Computed values

r2SCAN predicts that F_i at the Si core of the Lomer edge dislocation in cubic CSi (space group F-43m) (Burgers vector 1/2⟨110⟩, line along ⟨110⟩, glide plane (001), core structure: 5/7 ring, one defect per 12.3 Å of line) (remark: this method missed its lab check in Si; the crystal between the cell's cores is strongly sheared) has an E_b to the dislocation (q = +1, E_b > 0 attractive) of 4.95 eV.